1. monoclinic ZnAl2ZrN4 in Pc: r2SCAN density 4.65 g/cm³, cohesive energy 5.51 eV/atom
2. tetragonal Tl2CdSiTe4 in I-42m: r2SCAN+rVV10 density 6.99 g/cm³, energy above competing phases -20 meV/atom, cohesive energy 2.96 eV/atom [experiment: density = 7.075 g/cm³ (tetragonal, X-ray density)]
3. tetragonal Ta2Mo3 in I4/mmm: r2SCAN density 13.13 g/cm³, energy above competing phases -4 meV/atom, cohesive energy 6.76 eV/atom, states at Fermi level 0.55 per eV per atom
4. triclinic ZrNbO3N in P-1: r2SCAN density 6.04 g/cm³, energy above competing phases 36 meV/atom, cohesive energy 7.07 eV/atom
5. ScMgNiGa2Al10 in P4mm: r2SCAN density 3.64 g/cm³, energy above competing phases 42 meV/atom, cohesive energy 3.69 eV/atom, states at Fermi level 0.28 per eV per atom
6. orthorhombic NaSnB6 in Cmce: r2SCAN density 4.01 g/cm³, cohesive energy 5.13 eV/atom
7. rhombohedral Nb4C3O2 in R-3m: r2SCAN density 6.95 g/cm³, cohesive energy 7.31 eV/atom, states at Fermi level 0.319 per eV per atom
8. monoclinic AuSbS2 in P21/c: r2SCAN density 5.91 g/cm³, energy above competing phases 21 meV/atom, cohesive energy 3.18 eV/atom